Calculated properties

We ran DFT-r2SCAN on PdCu6Ge [P-6m2, hexagonal] and found that its phonon resistivity ρ_ph perpendicular to c at room temperature is 9.887 micro-ohm cm, its 300 K lattice-scattering resistivity along c is 7.169 micro-ohm cm, its electron-phonon coupling constant λ is 0.236 and its electronic mean free path at room temperature is 14.76 nm.

We ran DFT-PBEsol on Sr2Rh3Al [R-3m, rhombohedral] (with the lattice vectors of Ca2Rh3Al) and found that its phonon resistivity ρ_ph perpendicular to c at room temperature is 20.15 micro-ohm cm, its 300 K lattice-scattering resistivity along c is 17.70 micro-ohm cm, its electron-phonon coupling constant λ is 0.278 and its electronic mean free path at room temperature is 9.416 nm.